a mean-field microkinetic model on optB88-vdW//rev-vdW-DF2 (worse than guessing on published processes) predicts that TaSi$_2$ thermal ALD with alternating TaI$_5$ and SiH$_3$CH$_3$ pulses, TaI$_5$ first, on Si-terminated TaSi$_2$(10$\bar{1}$2) (doses: 10 Pa for 2 s then 100 Pa for 10 s, with 5 s purges) (remark: this model missed its lab check; growth from the precursor alone may be false; saturation is unsure, as dense layers rebuild the surface; no growth of TaSi2, with solid TaC favoured; that may be false, as this functional puts deposition too far uphill) has a net Si deposition per ALD cycle at 100 °C of 0.00 atoms/nm² and a net Ta deposition per ALD cycle at 100 °C of 0.00 atoms/nm².
a mean-field microkinetic model on RPBE//rev-vdW-DF2 (worse than guessing on published processes) predicts that thermal atomic layer deposition of TiSi$_2$ on the Si-terminated (111) surface of C54-TiSi$_2$ by sequential exposure to Ti(CH$_3$)Cl$_3$, Si$_2$Cl$_6$ and H$_2$ (doses: 10 Pa for 2 s then 100 Pa for 10 s then 100 Pa for 10 s, with 5 s purges) (remark: this model missed its lab check; the model has no sink for the precursor's carbon, so any that stays limits growth; saturation is unsure, as dense layers rebuild the surface; no growth of TiSi2; that may be false, as this functional puts deposition too far uphill) has a net Si deposition per ALD cycle at 400 °C of 0.00 atoms/nm² and a net Ti deposition per ALD cycle at 400 °C of 0.00 atoms/nm².
a mean-field microkinetic model on RPBE//rev-vdW-DF2 (worse than guessing on published processes) gives thermal atomic layer deposition of WSi$_2$ from W(CO)$_6$ followed by SiH$_3$CH$_3$ on the Si-terminated (112) surface of tetragonal WSi$_2$ (doses: 10 Pa for 2 s then 100 Pa for 10 s, with 5 s purges) (remark: this model missed its lab check; growth from the precursor alone may be false; the model has no sink for the precursor's carbon, so any that stays limits growth; saturation is unsure, as dense layers rebuild the surface; no growth of WSi2; that may be false, as this functional puts deposition too far uphill) a net Si deposition per ALD cycle at 100 °C of 0.00 atoms/nm², a net W deposition per ALD cycle at 100 °C of 0.00 atoms/nm², a net Si deposition per ALD cycle at 200 °C of 0.00 atoms/nm² and a net W deposition per ALD cycle at 200 °C of 0.00 atoms/nm².